{"compound": "tetragonal BiLi₇Se₂", "space_group": "I4/mmm, tetragonal", "method": "r²SCAN", "shear modulus [GPa]": 27, "Young's modulus [GPa]": 64}
{"compound": "rhombohedral PbIn₆HfB₈O₂₄", "space_group": "R3̄, rhombohedral", "method": "r²SCAN", "shear modulus [GPa]": 66, "Young's modulus [GPa]": 175}
{"compound": "LuTiO3", "space_group": "R-3", "method": "r²SCAN", "shear modulus [GPa]": 68, "Young's modulus [GPa]": 182}
{"compound": "trigonal Bi₄Ni₄Y₅CsTe₂", "space_group": "P3̄m1, trigonal", "method": "r2SCAN+rVV10", "shear modulus [GPa]": 37, "Young's modulus [GPa]": 91}
{"compound": "monoclinic MgCsSiTe₃", "space_group": "P2₁/c, monoclinic", "method": "r2SCAN+rVV10", "shear modulus [GPa]": 10, "Young's modulus [GPa]": 25}
{"compound": "tetragonal Sn₃InNi₄TaHf₃", "space_group": "P4̄m2, tetragonal", "method": "r²SCAN", "shear modulus [GPa]": 86, "Young's modulus [GPa]": 214}
{"compound": "monoclinic NbCuCs₂OTe₃", "space_group": "P2₁/c, monoclinic", "method": "r²SCAN", "shear modulus [GPa]": 6, "Young's modulus [GPa]": 16}
{"compound": "monoclinic Cu₁₃Se₂S₅", "space_group": "P2₁, monoclinic", "method": "r²SCAN", "shear modulus [GPa]": 20, "Young's modulus [GPa]": 55}